First-principles data

We ran r2SCAN on As substituting for Te (site 1 of 5) in Pb6SnSe2Te5 in I4mm (10% As) and found that its lattice constant a is 4.515 Å, its lattice parameter c is 44.76 Å, its average nearest-neighbor distance at the 6-coordinate dopant site is 3.117 Å and its ΔV/V (per-atom volumes) is -2.327 %.
We ran LDA on a calcium metagermanate perovskite(001) slab in Pnma (7.9 Å thick layer) and found that its calculated direct gap E_g,dir is 1.648 eV.
When a neutral O interstitial in TaCa3O6 in R-3 (cell size N_atoms = 40) is calculated with PBEsol, the D(E) averaged from about 0.4 eV below to about 0.4 eV above E_F is 0.562 states/eV per atom.
When Ir2Zr2La in I4/mmm is calculated with PBEsol, the D(E) averaged from about 0.2 eV below to about 0.2 eV above E_F is 0.734 states/eV per atom, the Voigt–Reuss–Hill shear modulus is 33.94 GPa, the isotropic Young's modulus in the Voigt–Reuss–Hill (VRH) scheme is 94.00 GPa, the elastic modulus C11 is 191.8 GPa, the elastic modulus C12 is 107.5 GPa and the elastic modulus C13 is 111.2 GPa.
When a S substitutional on N in Sc4Ge2N in I4/mmm (1-in-5 replacement) is calculated with optB88-vdW (remark: doubtful: it includes the strain energy of another functional's geometry), the ΔE_sub is 2.25 eV.
We ran r2SCAN on Mo3VGe8 in Immm and found that its D(E) averaged from about 0.4 eV below to about 0.4 eV above E_F is 0.311 states/eV per atom and its mixing enthalpy with respect to I4/mmm MoGe2 and I4/mmm VGe2 is 0.299 meV per atom.
We ran MS-PBEl on a Pb substitutional on Ag (next to 4 Ag, 5 Al and 4 Cu) in Al3CuAg3 in I4mm (1-in-15 replacement) and found that its D(E) averaged from about 0.4 eV below to about 0.4 eV above E_F is 0.333 states/eV per atom.
When S substituting for Te in Cd4Se3Te in Amm2 (1 in 4) is calculated with AM05 (remark: doubtful: it includes the strain energy of another functional's geometry), the ΔE_sub is -0.87 eV.
When Pb4SeTe3 in P-1 is calculated with r2SCAN, the V/N is 33.5 Å^3/atom.
We ran r2SCAN on a (001) slab of Al2GaCa (thickness ≈ 11 Å, indices referred to the ordered cell, In substituted for the outermost Al) and found that its work function Φ is 4.17 eV.
We ran rVV10 on cobalt(II) hexafluoroantimonate in P-1 and found that its magnetic moment per atom is 0.20 μ_B/atom.
When a Zn5Ag2Ni(100) slab in I4/mmm (6.0 Å thick layer) is calculated with r2SCAN (remark: doubtful), the D(E) averaged from about 0.2 eV below to about 0.2 eV above E_F is 0.378 states/eV per atom.
When a Mo4W2TaTi2(100) slab in C2/m (19.1 Å thick layer) is calculated with GAM, the D(E) averaged from about 0.2 eV below to about 0.2 eV above E_F is 0.895 states/eV per atom.
When the (101) surface of CuSO4 in P-42c (7.9 Å film) is calculated with HSE06, the magnetic moment per atom is 0.17 μ_B/atom.
When CoK2CsO2 in I4/mmm is calculated with HSE06, the calculated largest energy gap near the Fermi level is 2.501 eV, the calculated ε(lowest unoccupied) − ε(highest occupied) is 2.501 eV and the highest spin magnetic moment among all atomic sites is 1.862 μB.
When a CuSrBaGe(11-20) slab in R3m (4.3 Å thick layer) is calculated with r2SCAN, the D(E) averaged from about 0.2 eV below to about 0.2 eV above E_F is 0.590 states/eV per atom.
We ran r2SCAN on a Te substitutional on S (site 2 of 2) in Zr3HfS6 in C2/m (1-in-18 replacement) and found that its lattice constant a is 6.284 Å, its lattice parameter b is 10.96 Å, its lattice parameter c is 6.361 Å, its average nearest-neighbor distance at the 4-coordinate dopant site is 2.850 Å and its ΔV/V (per-atom volumes) is 2.388 %.
We ran r2SCAN on Cd7HgS6Te2 in P3m1 and found that its lattice constant a is 4.283 Å and its lattice parameter c is 27.94 Å.
When a neutral Mg-on-Pt antisite (next to 4 Mg and 5 Sc) in MgSc3Pt2 in Pmc21 (24-atom cell) is calculated with r2SCAN, the D(E) averaged from about 0.4 eV below to about 0.4 eV above E_F is 0.742 states/eV per atom.
When a PbYb(110) slab in P4/mmm (12.5 Å thick layer) is calculated with r2SCAN, the surface energy γ is 0.61 J m⁻².
We ran HSEsol on IrSbTe in P213 and found that its calculated band gap is 1.23 eV.
When an AgRhTe4(100) slab in P2/m (5.1 Å thick layer) is calculated with PBEsol (remark: doubtful), the work function Φ is 4.79 eV.
When a Zn3Ag2Au6(100) slab in C2/m (9.2 Å thick layer) is calculated with SG4 (remark: doubtful: it includes the strain energy of another functional's geometry), the surface energy γ is 1.25 J m⁻².
We ran r2SCAN on Cr5NbTa2N4 in P4mm (remark: doubtful) and found that its D(E) averaged from about 0.4 eV below to about 0.4 eV above E_F is 0.303 states/eV per atom, its electron spin polarization in an energy window around E_F is -9.25 % and its highest spin magnetic moment among all atomic sites is 2.644 μB.